We ran r²SCAN+rVV10//rev-vdW-DF2 on HN(CH₃)₂/CoSi(100) with mixed Co/Si termination (remark: the same calculation in rev-vdW-DF2 missed its lab check on binding energies; the slab's lower magnetic state isn't used) and found that its harmonic ΔG_ads at 200 °C, 10 Pa is -0.32 eV, its harmonic ΔG_ads at 300 °C, 10 Pa is -0.06 eV and its harmonic ΔG_ads at 400 °C, 10 Pa is 0.19 eV.
We ran optB88-vdW//rev-vdW-DF2 on CH₃CHNCH₃/NiAl(110) with mixed Al/Ni termination (remark: the same calculation in rev-vdW-DF2 missed its lab check on binding energies) and found that its harmonic ΔG_ads at 200 °C, 10 Pa is 0.18 eV, its harmonic ΔG_ads at 300 °C, 10 Pa is 0.42 eV and its harmonic ΔG_ads at 400 °C, 10 Pa is 0.66 eV.
When Al(CH3CH(CH2)CH3)2(dmap) adsorbed on Al-terminated θ-CuAl2(001) (dmap: 1-dimethylamino-2-propoxide) is calculated with r²SCAN+rVV10//rev-vdW-DF2 (remark: the same calculation in rev-vdW-DF2 missed its lab check on binding energies), the harmonic ΔG_ads at 200 °C, 10 Pa is -0.23 eV, the harmonic ΔG_ads at 300 °C, 10 Pa is 0.08 eV and the harmonic ΔG_ads at 400 °C, 10 Pa is 0.39 eV.
We ran r²SCAN+rVV10//rev-vdW-DF2 on SiI3N(CH3)2 adsorbed on Si-terminated hexagonal MoSi2(10-11) (remark: the same calculation in rev-vdW-DF2 missed its lab check on binding energies) and found that its harmonic ΔG_ads at 200 °C, 10 Pa is 0.60 eV, its harmonic ΔG_ads at 300 °C, 10 Pa is 0.89 eV and its harmonic ΔG_ads at 400 °C, 10 Pa is 1.18 eV.
We ran rev-vdW-DF2 on SiI4 adsorbed on Si-terminated Mo3Si(110) (remark: this method missed its lab check on binding energies; some starts fell apart, so it may be short-lived) and found that its harmonic ΔG_ads at 200 °C, 10 Pa is -1.21 eV, its harmonic ΔG_ads at 300 °C, 10 Pa is -0.94 eV and its harmonic ΔG_ads at 400 °C, 10 Pa is -0.67 eV.
We ran RPBE//rev-vdW-DF2 on AlCl(ads) on Mo(110) (remark: the same calculation in rev-vdW-DF2 missed its lab check on binding energies; some starts fell apart, so it may be short-lived) and found that its harmonic ΔG_ads at 200 °C, 10 Pa is -1.24 eV, its harmonic ΔG_ads at 300 °C, 10 Pa is -1.01 eV and its harmonic ΔG_ads at 400 °C, 10 Pa is -0.78 eV.
When AlH₂(CH₃)/CoAl(110) with mixed Al/Co termination is calculated with r²SCAN+rVV10//rev-vdW-DF2 (remark: the same calculation in rev-vdW-DF2 missed its lab check on binding energies; the slab's lower magnetic state isn't used), the harmonic ΔG_ads at 200 °C, 10 Pa is -3.01 eV, the harmonic ΔG_ads at 300 °C, 10 Pa is -2.77 eV and the harmonic ΔG_ads at 400 °C, 10 Pa is -2.54 eV.
We ran r²SCAN+rVV10//rev-vdW-DF2 on AlH2(Me-amd) adsorbed on Al-terminated RuAl(100) (Me-amd: N,N'-dimethylacetamidinate) (remark: the same calculation in rev-vdW-DF2 missed its lab check on binding energies) and found that its harmonic ΔG_ads at 200 °C, 10 Pa is -1.13 eV, its harmonic ΔG_ads at 300 °C, 10 Pa is -0.81 eV and its harmonic ΔG_ads at 400 °C, 10 Pa is -0.49 eV.